The Ge_{Ga}–Mn_{Ga} pair in hexagonal GaN (charge 0, spin 5/2, about C1 symmetry, nucleus: Ga with 4 N at 1.91 to 1.96 Å, 3.17 Å from the atom with the most spin) was studied in r2SCAN on HSE06 geometries (remark: the isotropic part lacks core polarization; in a test radical the isotropic part was over 25% off the all-electron value), where its isotropic ⁶⁹Ga hyperfine coupling a equals 10.6 MHz and its axial ⁶⁹Ga hyperfine coupling b (A∥ = a + 2b) equals 0.59 MHz.